Calculated properties

lutetium aluminum oxide LuAl$_{3}$O$_{6}$ (space group R3, #146), same cell size and shape as GaAl$_{3}$O$_{6}$ / GGA-PBEsol / calculated smallest direct gap 5.888 eV
Cd2Ta2O7 (space group Fd-3m), -3% biaxial strain in the (001) plane / SCAN / calculated smallest direct gap 2.913 eV
zincblende SiC / TPSS / calculated smallest direct gap 4.639 eV [lab value: smallest direct gap 6.0 eV (3C, 298 K)]
Mg3 Pb1 Se2 Te2 (space group Cm, #8), same cell size and shape as PbCd$_{3}$Se$_{2}$Te$_{2}$ / HSE06@PBE / calculated smallest direct gap 2.696 eV
indium gallium selenide InGaSe$_{2}$, nanosheet / MS2 / calculated smallest direct gap 2.021 eV
B1 C2 N1 (space group P222$_{1}$, #17), -2.4% equibiaxial strain in (010) / GW (G0W0 from PBEsol) / calculated smallest direct gap 3.534 eV
Sn2GeSi7 (space group Cm), -1% biaxial strain in the (010) plane / GGA-PBE / calculated smallest direct gap 0.489 eV
lithium tantalum niobium oxide Li$_{2}$TaNbO$_{6}$ (space group P4/m, #83) / HSE / calculated smallest direct gap 3.732 eV